Calculated properties

crystal  space group  case  method  remark  result
β-Si3N4(10-10) with 4.5 NH2 and 4.5 NH per nm², after replacing 4.5 NH2 per nm² by Br  -  1.32 nm² cell  HSE06//r²SCAN+rVV10  -  ΔE_vac vs. the unmodified surface (referenced to the potential deep in the slab) 1.68 eV
Zn4SeS3  P-43m  interstitial C, an ordered alloy  DD-RSH-CAM  a lower state may be missing; this method missed its lab check  donor level (1+/0) above Ev 1.55 eV; donor level (1+/0) below Ec 2.16 eV; acceptor level (0/1−) above Ev 2.83 eV; acceptor level (0/1−) below Ec 0.88 eV
OH-terminated α-cristobalite SiO2(101) with 4.9 OH nm⁻² as single silanols  -  reaction O-H* + SiMe3(NHSiMe3) + MeNH2 → O-SiMe3* + SiMe3(NH2) + MeNH2 (first ligand exchange), 1.63 nm² cell  HSE06-D3(BJ)//r²SCAN+rVV10 with a ωB97M-V cluster correction  not checked against measurements  co-adsorption energy of both molecules before reaction, negative if bound -1.71 eV; energy of reaction ΔEr (reactants and products both separated) -0.82 eV
elementary step Si2H6* → SiH3SiH2* + H* on the Ru(10-15) surface precovered by 2.4 Me-amd nm⁻²  -  1.69 nm² cell, Me-amd: N,N'-dimethylacetamidinate  RPBE//rev-vdW-DF2  any barrier to entering the layer is left out  apparent activation barrier, referenced to the gas-phase reactant -1.47 eV
(CH3)3CNH2(ad) → CH3C(CH2)(CH3)NH2(ad) + H(ad) on Mo(110) with toluene precoverage 1.1 nm⁻²  -  1.75 nm² cell  r²SCAN+rVV10//rev-vdW-DF2  the same calculation in rev-vdW-DF2 missed its lab check on clean surfaces' barriers; any barrier to entering the layer is left out  apparent activation barrier, referenced to the gas-phase reactant -0.61 eV
SiH3N(CH3)2 on Si-terminated TaSi2(10-12) with 11.8 preadsorbed Si atoms per nm²  -  1.53 nm² cell  r²SCAN+rVV10//rev-vdW-DF2  the same calculation in rev-vdW-DF2 missed its lab check on clean surfaces  binding energy to the surface (negative if bound) -1.22 eV
hydroxylated m-HfO2(001) with 7.6 bridging OH per nm²  -  reaction O-H* + O-SiH2(NEt2)* → (O)2SiH2* + HNEt2 (later ligand exchange; following O-H* + SiH2(NEt2)2 → O-SiH2(NEt2)* + HNEt2; the grafted Si is bonded to one O of the surface), 1.06 nm² cell  RPBE//r²SCAN+rVV10  not checked against measurements  E(separated products) − E(initial state) -0.84 eV; energy of reaction to the adsorbed products, without desorption -0.79 eV; desorption energy of the gas-phase product -0.05 eV
C_O with added H near the a-HfO2/a-InGaZnO4 interface  -  0.9 Å into the amorphous InGaZnO4 from interface 1  HSE06 hybrid DFT  one site in one model; includes a wider rearrangement of the stack; its depth differs with its charge; the passivant doesn't stay bonded at the defect; not checked against measurements  energy released on binding a free H atom, with the Fermi level at the valence-band maximum of amorphous InGaZnO4 5.16 eV; energy required to remove the H atom to a free atom, with the Fermi level at midgap of amorphous InGaZnO4 3.85 eV